Calculated properties

## monoclinic InGaZnO₄ (indium gallium zinc oxide) (P2/m), Mg_Zn-Si_Ga pair, Ga and Zn ordered in rows, charge +1, C1 symmetry
r2SCAN results
mean Si–O distance (defect Si to 4 O neighbours): 1.660 angstrom
total spin moment m_spin: 0 Bohr magnetons